DFT results

At the PBE+D3 level, the magnesium cadmium telluride MgCd2Te3 [#119] shows a ΔH_f of -0.55 eV per atom. At the LAK level, Ru4Ge3Si [#146] shows a ΔH_f of -0.36 eV per atom. According to SevenNet-0 (machine-learned potential), ZrBaO2F2 [#160] has a ΔH_f of -3.35 eV per atom. At the MACE-MPA-0 (machine-learned potential) level, the lead gallium aluminum telluride PbGaAlTe4 [#23] shows a ΔH_f of -0.38 eV per atom. According to SevenNet-l3i5 (machine-learned potential), SbTaF8 [#12] (remark: doubtful: it includes the strain energy of another functional's geometry) has a ΔH_f of -2.71 eV per atom. According to r2SCAN, the tantalum niobium nitride TaNbN2 [#174] (remark: doubtful: it includes the strain energy of another functional's geometry) has a ΔH_f of -1.37 eV per atom. At the r2SCAN level, Ni3CoGeSi3 [#6] (remark: doubtful: it includes the strain energy of another functional's geometry) shows a ΔH_f of -0.40 eV per atom. According to PBEsol, W3NbC2N2 [#25] has a ΔH_f of -0.58 eV per atom. At the PET-OMat-S (machine-learned potential) level, the cesium copper sulfide CsCu3S2 [#12] shows a ΔH_f of -0.46 eV per atom. At the PBEsol level, SiSeH2 [#123] shows a ΔH_f of 0.19 eV per atom. At the PBEsol level, In2GeSiO7 [Cm] shows a ΔH_f of -2.03 eV per atom. According to rev-vdW-DF2, the molybdenum bismuth fluoride MoBiF [#187] has a ΔH_f of -0.32 eV per atom. At the PBE+D3(BJ) level, AgSbPCl [#38] shows a ΔH_f of -0.17 eV per atom. At the PBE level, Co6GeSi [#123] shows a ΔH_f of -0.11 eV per atom. According to PBEsol, half-Heusler NiHfSi has a ΔH_f of -0.86 eV per atom. At the PBE level, the yttrium scandium aluminum nitride YSc2AlN4 [#160] shows a ΔH_f of -1.57 eV per atom.